We ran HISS on F occupying the oxygen site in a-InGaZnO4 cooled from the melt at 270 K/ps (O site, original bond lengths 1.89 Å (Ga) and 2.04, 2.04, 2.10 Å (Zn)) (remark: a learned potential made the glass; not checked against measurements; one site in one model; may include the glass's own relaxation; includes a lasting rearrangement of the glass) and found that its transition level below conduction band (+1/-1) is -0.33 eV.